{"compound": "beta-gallium sesquioxide", "space_group": "C2/m", "system": "Nb-on-Ga substitution (Nb(Ga)), charge +1, spin 1/2, on the Ga site with 6 O at a mean 2.00 Å, about Cs symmetry, nucleus: Ga with 4 O at 1.82 to 1.88 Å, 3.49 Å from the atom with the most spin, mean of 2 alike", "method": "PBEsol on HSE06 geometries", "nuclear quadrupole coupling constant (NQCC) of gallium-69 [MHz]": 18.4, "integrated spin magnetization in the atom's Voronoi volume [electrons]": 0.001}
{"compound": "wurtzite gallium mononitride", "space_group": "P6₃mc", "system": "Li–Mn defect pair (Li(Ga)–Mn(Ga)), charge -2, spin 2, about Cs symmetry, nucleus: Ga with 4 N at 1.91 to 1.95 Å, 3.22 Å from the atom with the most spin", "method": "DD-PBE0 on HSE06 geometries", "nuclear quadrupole coupling constant (NQCC) of gallium-69 [MHz]": -7.94, "integrated spin magnetization in the atom's Voronoi volume [electrons]": 0.009}